Computed values

With r2SCAN with HSE06 band edges, we obtain for Ba vacancy in Ba2InGaO5 (Imma) (remark: further charges may be stable) a zero phonon line (electron capture at charge -1) of 2.29 eV, a relaxation energy (electron capture at charge -1) of 0.92 eV, a mean phonon energy (electron capture at charge -1) of 43 meV, a lower bound on the Huang Rhys factor (electron capture at charge -1) of 21.5, a classical barrier to nonradiative capture (electron capture at charge -1) of 0.52 eV and an emission peak if radiative (electron capture at charge -1) of 1.38 eV.
With r2SCAN with HSE06 band edges, we obtain for substitutional beryllium on the boron site (BeB) in Pb$_2$BO$_3$Br (P321, No. 150) (remark: further charges may be stable) a transition level above valence band (0/-1) of 0.81 eV and a transition level below conduction band (0/-1) of 3.48 eV.
With hybrid DFT (HSE06), we obtain for substitutional arsenic on the aluminum site (AsAl) in Al$_7$BN$_8$ (Cm, No. 8) (site 4b at 0.34 0.24 0.17) a transition level above valence band (+2/0) of 3.09 eV, a transition level below conduction band (+2/0) of 1.97 eV, a transition level above valence band (0/-2) of 4.24 eV and a transition level below conduction band (0/-2) of 0.82 eV.
With r2SCAN with HSE06 band edges, we obtain for substitutional antimony on the tin site (SbSn) in SnCdCu$_2$Se$_2$S$_2$ (C2, No. 5) an emission width at 300 K (hole capture at charge 0) of 0.22 eV.
Calculations on a random alloy of Cd$_x$Sn$_{1-x}$Se (x = 0.95) (P6$_3$mc, No. 186) with r2SCAN+rVV10 yield a mixing energy of 12.0 meV/atom, an interaction parameter of 0.505 eV per shared site, a density of 5.57 g/cm³ and a volume above Vegard's law of -0.4 %.
Calculations on the (100) surface of CuMgZnF6 (P42nm) (ending in 3 F over CuMgZn, from the bulk band edges) with hybrid DFT (HSE06) yield an electron affinity of 4.82 eV.
Calculations on substitutional silicon on the gallium site (SiGa) in Cr$_2$GaRbO$_8$ (C2/m, No. 12) with r2SCAN with HSE06 band edges (remark: further charges may be stable) yield a unpaired electrons (charge +1) of 0.00 and a unpaired electrons (charge 0) of 1.
Calculations on a sodium-on-gallium antisite defect (NaGa) in Ga$_2$Na$_2$GeO$_6$ (C2/m, No. 12) with r2SCAN with HSE06 band edges (remark: further charges may be stable) yield an emission width at 300 K (electron capture at charge -1) of 0.69 eV.
Calculations on substitutional lanthanum on the zirconium site (LaZr) in monoclinic ZrO$_2$ (P2$_1$/c, No. 14) with hybrid DFT (HSE06) (remark: the host may rearrange around La_Zr(+2)) yield a net spin moment (charge +2) of 3 μB.
With hybrid DFT (HSE06), we obtain for VF$_4$(100) (P2$_1$/c, No. 14) (F-terminated, with F and V beneath, from the bulk band edges) an ionization energy of 10.45 eV.
With PBE0, we obtain for the complex formed by substitutional chlorine on the oxygen site and substitutional zirconium on the aluminum site (ClO–ZrAl) in alpha-Al$_2$O$_3$ (remark: Cl_O–Zr_Al(-1) has rearranged away from the named sites; the host may rearrange around Cl_O–Zr_Al(-1)) a transition level above valence band (0/-1) of 7.74 eV.
Calculations on Sc$_4$GeTe$_3$(101) (I4/mmm, No. 139) (terminated by half a plane of ScTe, with Te beneath) with DFT (r2SCAN) yield a work function of 3.38 eV.